Computed values

According to AM05, LiGaS2 (Pmn21) has a mean electron effective mass of 0.32 m_e.

At the PBEsol level, monoclinic CdMo$_2$O$_8$Zn (P2) (remark: doubtful) shows a mean electron effective mass of 1.49 m_e.

At the LDA level, rhombohedral BrClTl$_2$ (R-3m) (remark: doubtful) shows a mean electron effective mass of 0.29 m_e.

According to PBEsol, monoclinic Al$_2$AsGaInP$_3$ (Cm) (remark: doubtful) has a mean electron effective mass of 0.33 m_e.

According to PBE, monoclinic Al$_8$AsIn$_2$P$_5$Sb$_4$ (Cm) has a mean electron effective mass of 0.14 m_e.

According to PBE+D3(BJ), a sheet of GaS (R-3m) (2 layers) has a mean electron effective mass of 0.20 m_e.

At the PBEsol+D3 level, a sheet of MgPb3I8 (P2/m) (2 layers) shows a mean electron effective mass of 0.26 m_e.

According to r2SCAN, orthorhombic Ga$_2$SeTe$_3$Tl$_2$ (Pma2) has a mean electron effective mass of 0.15 m_e.

At the revTPSS level, monoclinic MoSSe$_2$TeW (Pm) (remark: doubtful) shows a mean electron effective mass of 0.56 m_e.

According to PBE+D3, cubic Al$_6$BGaN$_8$ (F-43m) has a mean electron effective mass of 0.42 m_e.

At the r2SCAN level, half-Heusler ScAuSn (F-43m) (remark: doubtful: the gap is so narrow that the bands may be inverted) shows a mean electron effective mass of 0.52 m_e.

At the PBEsol+D3(BJ) level, a sheet of H2CdO2 (P-3m1) (2 layers) shows a mean electron effective mass of 0.31 m_e.

At the LDA level, monoclinic SSe$_3$W$_2$ (Cm) shows a mean electron effective mass of 0.56 m_e.

According to PBE+D3(BJ), a 2D sheet of rhombohedral Al$_2$SeTe (R3m) (3-layer) has a mean electron effective mass of 0.43 m_e.

According to PBEsol, monoclinic Cs$_2$Se$_4$Te (C2/m) has a mean electron effective mass of 0.40 m_e.

At the LDA level, tetragonal HfO$_6$Pb$_2$Ti (I4/m) (remark: doubtful) shows a mean electron effective mass of 0.81 m_e.

At the revPBE+D3(BJ) level, δ-gallium(II) selenide (P6$_3$mc) shows a mean electron effective mass of 0.13 m_e. As measured, GaSe (phase not stated) has an electron mass of 0.5 m_e (in the basal plane, indirect-gap conduction band minimum).

At the rev-vdW-DF2 level, a 2D sheet of 3R-molybdenum diselenide (4-layer) (remark: doubtful) shows a mean electron effective mass of 0.67 m_e.

According to mBJ, monoclinic Al$_3$N$_6$Sc$_2$Y (P2/m) has a mean electron effective mass of 0.42 m_e.

At the r2SCAN level, orthorhombic MgCl$_2$ (magnesium dichloride) (Pna2$_1$) shows a mean electron effective mass of 0.45 m_e.

According to LDA, a sheet of SnSSe (Cm) (2 layers) has a mean electron effective mass of 0.32 m_e.

According to PBEsol, tetragonal Al$_5$As$_3$P$_2$ (I-4m2) (remark: doubtful) has a mean electron effective mass of 0.36 m_e.

At the PBEsol level, cubic Co$_4$Sb$_4$Ti$_3$Zr (P-43m) shows a mean electron effective mass of 1.98 m_e.

According to PBEsol, a sheet of Pb3Bi5SbTe12 has a mean electron effective mass of 0.09 m_e.

At the PBEsol level, monoclinic GeO$_8$Si$_3$ (C2) shows a mean electron effective mass of 0.60 m_e.

According to PBEsol+D3(BJ), triclinic AlAs$_3$GaIn (P1) has a mean electron effective mass of 0.05 m_e.

At the LAK level, a sheet of W2Se3Te (C2/m) (2 layers) shows a mean electron effective mass of 0.66 m_e.

At the PBEsol level, triclinic As$_3$Ga$_4$In$_2$P$_3$ (P1) shows a mean electron effective mass of 0.05 m_e.

At the PBE+D3(BJ) level, a sheet of InTe (P-6m2) (1 layer) (remark: doubtful) shows a mean electron effective mass of 0.15 m_e.

At the LDA level, monoclinic Cl$_8$HfZr (P2) shows a mean electron effective mass of 2.86 m_e.

At the GFN1-xTB (tight binding) level, CuAg3Br4 (P-43m) shows a mean electron effective mass of 0.60 m_e.

At the PBE+D3 level, monoclinic As$_2$Se$_3$ (arsenic selenide) (C2/m) shows a mean electron effective mass of 0.21 m_e. As measured, As2Se3 (phase not stated) has an electron mass of 0.36 m_e.